DFT results

We ran PBEsol + dilute-defect thermodynamics on NiSi (space group Pnma) (0.2 at.% excess Si) (remark: the same calculation in r2SCAN missed its lab check on diffusion in compounds) and found that its effective activation energy at 300 °C of diffusion by the Si vacancy, formation plus migration (along a) is 4.35 eV, its effective activation energy at 300 °C of diffusion by the divacancy, formation plus migration (along a) is 3.60 eV, its effective activation energy at 300 °C of diffusion by the Ni interstitial, formation plus migration (along a) is 4.56 eV and its effective activation energy at 300 °C of diffusion by the Si interstitial, formation plus migration (along a) is 3.35 eV.